* wurtzite magnesium selenide [P63mc]: GGA-PBEsol computed energy band gap 2.52 eV; vs measured: MgSe (zinc blende, F-43m): band gap 4.05 eV (300 K)
* HgTa2O6 [P42/mnm], biaxially strained by -3% in the (001) plane: GGA-PBEsol E_strained − E_unstrained 16.71 meV/atom, mean in-plane stress (negative in compression) -6.694 GPa
* W5MoN6 [P3m1], +1% biaxial strain in the (0001) plane: GGA-PBEsol electronic DOS in a window of about ±0.4 eV centered on the Fermi energy 0.677 states/eV per atom, E_strained − E_unstrained 3.123 meV/atom, mean in-plane stress (negative in compression) 4.266 GPa
* dicobalt carbide [Pbcn]: SevenNet-l3i5 (machine-learned potential) formation energy from the elements 0.05 eV per atom; vs measured: Co2C (Pnnm): formation enthalpy 16.7 kJ/mol (298 K)
* SiSn [I-4]: LDA average electron effective mass 0.12 m_0
* Ge2Pb3ZnO6 [P4mm]: HSE average electron effective mass 0.46 m_0
* neptunium diselenide [P4/nmm]: MACE-MPA-0 (machine-learned potential) arithmetic mean of the Voigt and Reuss shear moduli 32.37 GPa, Hill Young's modulus EH 84.61 GPa, elastic stiffness constant C11 116.3 GPa, elastic stiffness constant C12 55.04 GPa, elastic stiffness constant C13 46.69 GPa, elastic stiffness constant C33 128.2 GPa
* Ni7Sb [Fm-3m]: rSCAN electronic DOS in a window of about ±0.2 eV centered on the Fermi energy 1.150 states/eV per atom, spin polarization near the Fermi level -65.17 %, maximum atom-resolved spin moment 0.851 μ_B
* TiIr2Al5 [I4/mmm]: HSE electronic DOS in a window of about ±0.2 eV centered on the Fermi energy 0.332 states/eV per atom, arithmetic mean of the Voigt and Reuss shear moduli 98.91 GPa, Hill Young's modulus EH 243.9 GPa, elastic stiffness constant C11 284.1 GPa, elastic stiffness constant C12 108.6 GPa, elastic stiffness constant C13 92.22 GPa
* Ru2PtAl3 [P4/mmm], at p = 10 GPa: SCAN computed energy band gap 0.00 eV
* Rb2SBr4 [I4/mmm]: MACE-MPA-0+D3(BJ) (machine-learned potential) elastic stiffness constant C44 7.21 GPa, ν (Hill average) 0.243, speed of sound (longitudinal, polycrystalline) 2.651 km/s, speed of sound (shear waves, polycrystal) 1.544 km/s, elastic Debye temperature θD 152.4 K
* V4TaIr5 [P4/mmm]: MACE-MPA-0 (machine-learned potential) elastic stiffness constant C44 111.1 GPa, ν (Hill average) 0.308, speed of sound (longitudinal, polycrystalline) 5.175 km/s, speed of sound (shear waves, polycrystal) 2.728 km/s, elastic Debye temperature θD 374.2 K
* Pt2Mg3 [P-3m1]: PET-OMat-S (machine-learned potential) softest optical mode frequency at q = 0 (negative if unstable) 84.70 cm⁻¹
* CuAu-type LiBi: LDA electronic DOS in a window of about ±0.2 eV centered on the Fermi energy 0.310 states/eV per atom, average Fermi velocity 13.94 10⁵ m/s
* Cs2AgBr7 [I4/mmm]: GGA-PBEsol average electron effective mass 0.15 m_0
* Ta2SiGe3 [C2]: r²SCAN V/N 15.8 Å3/atom
* Ru4Rh3Co [Pm]: GGA-PBEsol d_min(Co–first shell) 2.569 Å, maximum first-shell Co–neighbour separation r_max 2.702 Å
* NbMoN2 [P-3m1]: GGA-PBEsol electronic DOS in a window of about ±0.2 eV centered on the Fermi energy 0.393 states/eV per atom, average Fermi velocity 6.105 10⁵ m/s
* LaSc3As4S4 [Pm]: LDA (remark: doubtful: it includes the strain energy of another functional's geometry) formation energy from the elements -1.45 eV per atom
* W2CrSe4Te2 [P3m1], at 8 GPa: HSE computed energy band gap 1.03 eV
* YPt2Pb [P63/mmc]: LDA electronic DOS in a window of about ±0.2 eV centered on the Fermi energy 0.520 states/eV per atom
* Mo2RhCu5 [Amm2]: GGA-PBEsol V/N 12.7 Å3/atom
* ScRh [P4/mmm]: BLYP formation energy from the elements -1.10 eV per atom; vs measured: ScRh (phase not stated): formation enthalpy -189 kJ/mol (298 K, high temperature calorimetry)
* Sn4Si9C [Cm], +0.8% [001] uniaxial strain: HSE E_strained − E_unstrained 0.660 meV/atom, stress along the uniaxial loading direction (positive for tension) 1.260 GPa